* NaLi2Ga3S3Se3 (space group P31m): LDA (VWN) (remark: doubtful: it includes the strain energy of another functional's geometry) mixing enthalpy with respect to P3m1 LiGaSSe and P3m1 NaGaSSe 12.88 meV per atom